Q: What does DFT (r2SCAN) give for Sn2Ag14Se9 (P-1)?
A: The energy of formation is -0.11 eV per atom.

Q: What does r2SCAN+rVV10 give for LiSbAt4 (C2/m)?
A: The hole mass (along b) is 0.62 m_e, the hole mass (at 5° from [10−1]) is 0.63 m_e and the hole mass (at 24° from the normal to the ab plane) is 1.3 m_e.

Task: estimate the DFT (r2SCAN) result for Sm3CeN4 (Cmmm).
Answer: volume 16.1 Å³ per atom

Q: What does DFT (r2SCAN) give for IrY6Se5 (C2/m)?
A: The interband ε2 (3 eV) is 5.0 and the interband ε2 (5 eV) is 8.6.

Task: estimate the DFT (r2SCAN) result for Al12Zn7Ag (R-3).
Answer: states at the Fermi level per eV per atom of its element (Ag 4d) 0.066, states at the Fermi level per eV per atom of its element (Zn 3d) 0.016 and states at the Fermi level per eV per atom of its element (Al 3p) 0.32

Q: What does DFT (r2SCAN) give for InLaBaO4 (Pca2_1)?
A: The calculated band gap is 3.36 eV.

Task: estimate the DFT (r2SCAN) result for the 193Ir Mössbauer spectrum of Ir3HfLu2 (P4/mmm).
Answer: mean isomer shift against Ir metal 1.13 mm/s

Q: What does r2SCAN+rVV10 give for C22H22CoN8O6S2 (P-1)?
A: The elastic constant (C45) is 0.8 GPa, the elastic constant (C46) is 1.7 GPa and the elastic constant (C56) is -1.8 GPa.

Q: What does DFT (r2SCAN) give for TcCrSrO6 (P312)?
A: The nearest neighbours (Tc–O) is 1.89 Å, the nearest neighbours (Cr–O) is 1.92 Å and the nearest neighbours (Sr–O) is 2.53 Å.

Q: What does r2SCAN+U give for NiTiO3 (R3c)?
A: The largest spin moment within a sphere is 1.67 μB, the mean spin splitting in the top 1 eV of filled states is 0.029 eV, the mean spin splitting in the bottom 1 eV of empty states is 0.022 eV and the best other order less best altermagnet is 2.5 meV per magnetic atom.
As measured, NiTiO3 (ilmenite, R-3) has an ordered moment of 2.25 μB (for Ni).

Q: What does DFT (r2SCAN) give for Ba3Pd4Al4 (Immm)?
A: The states at the Fermi level is 0.34 per eV per atom.

Task: estimate the r2SCAN+rVV10 result for K2BaThS4 (P2/m).
Answer: volume 30.0 Å³ per atom